First-principles data

r2SCAN run on initially clean asymmetric-dimer Si(100)-p(2×2) with F added to a coverage of 16.9 × 10¹⁴ atoms/cm², recoil ejection of F from the surface, F knocked outward at 0° to the surface normal, no atom higher, 1 F-Si bond to the substrate, 1.18 nm² supercell at 0 K (remark: Bader's method divides the host's own bonds unreliably) finished: mean Bader charge on the bonded Si neighbors before the kick = 2.33 e